{"formula": "O3 V1 Zn1", "sg": "Cmcm", "xc": "MACE-MPA-0 (machine-learned potential)", "Voigt–Reuss–Hill shear modulus [GPa]": 24.15, "VRH Young's modulus [GPa]": 67.44, "VRH Poisson's ratio": 0.396, "longitudinal wave velocity of the polycrystalline aggregate [km s⁻¹]": 6.147, "aggregate shear-wave velocity VS [km s⁻¹]": 2.550, "Debye temperature (elastic) [K]": 350.7}